1. amorphous SiO₂ with 4.1 OH/nm², reaction O-[C4H12NSi]* + HfCp2Me2 → O-Hf(C5H5)2Me* + [C4H12NSi]Me (HfCp2Me2 = bis(cyclopentadienyl)dimethylhafnium) at a full inhibitor layer of bis(dimethylamino)dimethylsilane (bound by SiMe2(NMe2)2 + H* → SiC4H12N* + C2H7N; 2.1 per nm²), less one molecule per cell,, 1.45 nm² of surface per supercell: r²SCAN+rVV10 (remark: not checked against measurements; a higher saddle may lie on the way; from a constrained structure, not a true saddle; one patch of a glass that a learned potential made; the reference layer relaxed to a lower form; the slab has a lower form) ΔETS (vs. separated reactants) 2.17 eV, ΔE‡ (from the adsorbed state) 2.99 eV
2. bare W(110) surface, reaction Hf(NMe2)4 → C8H23HfN4* + H* (by C-H scission; Hf(NMe2)4 = tetrakis(dimethylamido)hafnium) at a full inhibitor layer of chlorotrimethylsilane (bound by SiMe3Cl → SiC3H9* + Cl*; 2.0 per nm²), 1.48 nm² of surface per supercell: rev-vdW-DF2//r²SCAN+rVV10 (remark: not checked against measurements; the inhibitors move aside, over an unknown barrier) ΔETS (vs. separated reactants) 0.14 eV, ΔE‡ (from the adsorbed state) 0.97 eV, TS energy on the inhibited surface relative to that on the uninhibited surface, each at its best site 3.18 eV
3. amorphous HfO2 with 6.7 OH per nm², reaction [C4H4N]* + Hf(NMe2)4 → NMe2* + [C4H4N]Hf(NMe2)3 (Hf(NMe2)4 = tetrakis(dimethylamido)hafnium) at a full inhibitor layer of pyrrole (bound by pyrrole + OH* → C4H4N* + H2O; 3.3 per nm²), 1.19 nm² cell: r²SCAN+rVV10 (remark: not checked against measurements; from a constrained structure, not a true saddle; one patch of a glass that a learned potential made; the constraint may raise the top) ΔETS (vs. separated reactants) 0.39 eV, ΔE‡ (from the adsorbed state) 1.37 eV
4. NH₂/NH-terminated amorphous Si₃N₄ (4.3 NH₂/nm², 4.3 NH/nm²), reaction N-H* + Ru(acac)3 → N-Ru(acac)2* + Hacac (Ru(acac)3 = tris(acetylacetonato)ruthenium) at a full inhibitor layer of acetic acid (bound by AcOH + NH2* → C2H3O2* + NH3; 4.3 per nm²), 1.16 nm² of surface per supercell: rev-vdW-DF2//r²SCAN+rVV10 (remark: not checked against measurements; from a constrained structure, not a true saddle; its edge-sharing tetrahedra may be unusually reactive; one patch of a glass that a learned potential made; the slab has a lower form) ΔETS (vs. separated reactants) 3.23 eV, TS energy on the inhibited surface relative to that on the uninhibited surface, each at its best site 2.62 eV
5. bare Ru(0001) surface, reaction Ru(tmm)(CO)3 → Ru(tmm)(CO)2* + CO* (Ru(tmm)(CO)3 = tricarbonyl(trimethylenemethane)ruthenium) at a full inhibitor layer of 3-hexyne (bound by hexyne → C6H9* + ½ H2; 3.2 per nm²), 1.57 nm² of surface per supercell: rev-vdW-DF2//r²SCAN+rVV10 (remark: not checked against measurements) ΔETS (vs. separated reactants) 1.70 eV, ΔE‡ (from the adsorbed state) 2.04 eV, TS energy on the inhibited surface relative to that on the uninhibited surface, each at its best site 5.03 eV, final-state energy with products adsorbed, relative to reactants at infinite separation -0.15 eV
6. amorphous Al₂O₃ with 7.2 OH/nm², reaction [C5H7O2]* + Mo(NMe2)4 → NMe2* + [C5H7O2]Mo(NMe2)3* (Mo(NMe2)4 = tetrakis(dimethylamido)molybdenum) at a full inhibitor layer of acetylacetone (enol) (bound by Hacac + OH* → C5H7O2* + H2O; 3.6 per nm²), 1.11 nm² of surface per supercell: rev-vdW-DF2//r²SCAN+rVV10 (remark: not checked against measurements; a higher saddle may lie on the way; from a constrained structure, not a true saddle; one patch of a glass that a learned potential made; the slab has a lower form) ΔETS (vs. separated reactants) 1.60 eV, ΔE‡ (from the adsorbed state) 2.18 eV
7. bare TiN(100) slab, reaction Ru(chd)(CO)3 → C9H7O3Ru* + H* (by C-H scission, on the surface's metal atoms; Ru(chd)(CO)3 = tricarbonyl(1,3-cyclohexadiene)ruthenium) at a full inhibitor layer of butanethiol (bound by BuSH → C4H9S* + ½ H2; 5.6 per nm²), 1.78 nm² of surface per supercell: optB88-vdW//r²SCAN+rVV10 (remark: not checked against measurements; from a constrained structure, not a true saddle; the inhibitors move aside, over an unknown barrier; the reference layer relaxed to a lower form) ΔETS (vs. separated reactants) 5.05 eV, TS energy on the inhibited surface relative to that on the uninhibited surface, each at its best site 5.21 eV
8. bare Cu(111) surface, reaction Ru(EtCp)2 → C14H17Ru* + H* (by C-H scission; Ru(EtCp)2 = bis(ethylcyclopentadienyl)ruthenium) at a full inhibitor layer of trichloro(propyl)silane (bound by Si(nPr)Cl3 → SiC3H7Cl2* + Cl*; 2.0 per nm²), less one molecule per cell,, 1.48 nm² of surface per supercell: optB88-vdW//r²SCAN+rVV10 (remark: not checked against measurements; an unconfirmed saddle; the inhibitors move aside, over an unknown barrier) ΔETS (vs. separated reactants) -0.01 eV, ΔE‡ (from the adsorbed state) 1.38 eV, TS energy on the inhibited surface relative to that on the uninhibited surface, each at its best site -0.18 eV
9. bare Mo(110) surface, reaction Mo(CO)6 → Mo(CO)5* + CO* at a full inhibitor layer of 1-hexyne (bound by BuCCH → C6H9* + ½ H2; 5.9 per nm²), 1.54 nm² of surface per supercell: optB88-vdW//r²SCAN+rVV10 (remark: not checked against measurements; from a constrained structure, not a true saddle) ΔETS (vs. separated reactants) 5.18 eV, ΔE‡ (from the adsorbed state) 5.64 eV, TS energy on the inhibited surface relative to that on the uninhibited surface, each at its best site 9.50 eV
10. phosphosilicate glass (PSG) with P:Si = 1:8 (Si₃₂P₄O₇₄ model), reaction P-O + HCl → P-Cl + H-O of one molecule with one P-O bond, for one 1.6 Å P–O bond chosen for its low-energy transition state, attacked P coordinated by 4 O, leaving O by 2 P, P–O–P angle 133°: r²SCAN on r²SCAN+rVV10 geometries (remark: barely checked against measurements; the glass is a bond-switching model; other bonds change too; probably about 0.2 eV too low, to judge by coupled cluster on molecules; the highest of 2 saddles; a higher saddle may lie on the way) TS energy (relative to the isolated molecule and bare glass) 1.52 eV, activation energy relative to the molecule's lowest-energy state next to the bond 1.55 eV